Within RPBE//r2SCAN+rVV10, a full inhibitor layer of butanoic acid (bound by nPrCOOH → C4H7O2* + ½ H2) on bare Ru(0001) (1.57 nm² cell, 6.3 molecules per nm²) (remark: r2SCAN+rVV10 missed its lab check on layers' densities and losses) is found to have a mean reaction energy per molecule of 0.20 eV and a reaction energy of putting back the most weakly held molecule of 1.45 eV. A full inhibitor layer of isopropanol (bound by iPrOH → C3H7O* + H*, opening a bond of the surface) on amorphous SiO2 with 4.1 OH per nm² (1.45 nm² cell, 1.4 molecules per nm²) was studied in optB88-vdW//r2SCAN+rVV10 (remark: r2SCAN+rVV10 missed its lab check on layers' densities and losses; one more molecule would fit; one patch of a glass that a learned potential made; sensitive to the site; the slab has a lower form; this layer may not form), where its mean reaction energy per molecule equals -1.40 eV. Within rev-vdW-DF2//r2SCAN+rVV10, a full inhibitor layer of butanethiol (bound by BuSH → C4H9S* + ½ H2) on clean Mo(110) surface (1.54 nm² cell, 5.9 molecules per nm²) (remark: r2SCAN+rVV10 missed its lab check on layers' densities and losses) is found to have a mean reaction energy per molecule of -2.52 eV and a reaction energy of putting back the most weakly held molecule of -2.20 eV. Within r2SCAN+rVV10, a full inhibitor layer of butylamine (bound by BuNH2 → C4H10N* + ½ H2) on clean Cu(111) surface (1.48 nm² cell, 6.1 molecules per nm²) (remark: this method missed its lab check on layers' densities and losses; the full layer is unfavourable at 200 °C and 100 Pa) is found to have a mean reaction energy per molecule of -0.33 eV and a reaction energy of putting back the most weakly held molecule of -0.53 eV.